Computed values

r²SCAN gives MgTiCu4Al2 (P4/mmm) a zz component of the Mg electric-field-gradient tensor in its principal axis system of 0.03 ×10²¹ V/m², a zz component of the Ti electric-field-gradient tensor in its principal axis system of -0.96 ×10²¹ V/m², an EFG asymmetry (Ti) of 0.00, a magnitude of CQ(Ti) of 5.75 MHz, a highest Ti NQR frequency of 1.23 MHz and a zz component of the Cu electric-field-gradient tensor in its principal axis system of -1.34 ×10²¹ V/m². HSE06 predicts that TlZnPdF₆ (Imma) has a computed bandgap energy of 2.69 eV.